Computed values

Y solute at the Σ9(221)[1-10] STGB in bcc Mo (Mo substitutional site, 2.3 Å off the boundary plane, 1 solute/0.89 nm²) was studied in r2SCAN meta-GGA (remark: this method missed its lab check), where its dopant or impurity segregation energy, bulk Mo substitutional site as zero (negative if trapped) equals -0.94 eV.